We ran HSE06 on a vacancy of Hf in monoclinic HfO2 (space group P21/c) (net spin 0 μB at charge -2 and 1 μB at charge -3, in a metastable form at charge -3) (remark: one charge is never the lowest (negative U)) and found that its configuration-coordinate difference ΔQ between the q = -2 and q = -3 equilibrium geometries is 7.52 amu^½ Å and its largest single-atom relaxation between charge states -2 and -3 is 1.10 Å. We ran r2SCAN+rVV10//rev-vdW-DF2 on splitting off of C from adsorbed CH2C, leaving adsorbed CH2, on Si-terminated tetragonal WSi2(112) (remark: the same calculation in rev-vdW-DF2 missed its lab check; the surface itself rearranges; the saddle has no imaginary mode on a rigid slab; the saddle is mainly another motion than the bond's breaking) and found that its Ea from the adsorbed reactant is 1.21 eV. When an In atom (with a share of the trapped electrons; neighbours O at 2.12, 2.12 and 2.20 Å; nearest metal In at 2.79 Å; 2.3 Å from the defect) at an O vacancy holding one H (charge -1; as H on metal; the missing O was bonded to 2 In and 2 Zn; nearest metals Zn at 2.0 Å, Zn at 2.1 Å, In at 2.1 Å, In at 2.3 Å and In at 3.7 Å) in a-In–Ga–Zn–O with cation ratio In:Ga:Zn = 5:1:6 is calculated with HSE06 ΔSCF on r2SCAN geometries (remark: not checked against measurements; a learned potential made the glass; metals trap two of the electrons, and in HSE06 such forms are almost never as stable as charge +1; includes a lasting rearrangement of the glass; without the cell's charged background, about 0.2 eV higher per unit of positive charge), the core-electron binding energy shift ΔCEBE of In 3d from the In mean in the defect-free film is -0.05 eV. When the reaction 1/2 O2(g) → O(surface) on Si0.5Ge0.5(100)-(2×1):Cl surface (one Cl on each dimer atom) with 13.1 O per nm² then adsorbed (surface area of 1.23 nm² per cell) is calculated with r2SCAN+rVV10 (remark: this method missed its lab check on metals; a rebuilt layer, which a real surface needn't reach; one random arrangement of the alloy), the mean differential reaction energy over the range from zero to this coverage is -3.86 eV and the incremental reaction energy, averaged from 6.5 per nm² up to this coverage is -3.82 eV.